DFT results

caesium sulfide [P6$_3$/mmc]
functional: HSE06+D3
net magnetization: 0.0 μ_B/atom

LiPt2Al [Fm-3m]
functional: r2SCAN
net magnetization: 0.0 μ_B/atom

GeIr4Te7 [R3]
functional: r2SCAN
net magnetization: 0.0 μ_B/atom

Na$_3$AsTe$_3$ [P2$_1$3]
functional: r2SCAN+rVV10
net magnetization: 0.0 μ_B/atom